Computed values

formula & system & method & remark & initial-state coadsorption energy E_coads for both molecules (negative values indicate binding) [eV] \\
\hline
amorphous SiO2 surface bearing 4.1 OH per square nanometre & etch step (*O)2SiF2 + HF(g) + NH3(g) → (*O)SiF3 + *OH + NH3(g) (HF breaking the Si-O back bond, with NH3 as the proton's relay; once the site has reacted with 1 HF), at a site where one Si atom starts bonded to F at 1.57, F at 1.58, O at 1.59, O at 1.61 Å, 1.45 nm² cell & ωB97M-V//r²SCAN+rVV10 with a CCSD(T) cluster correction & not checked against measurements; a proton is already shared or passed in the adsorbed state; one patch of a glass that a learned potential made; one site of one small amorphous model; the surface is metastable, as it has a lower form & -1.56 \\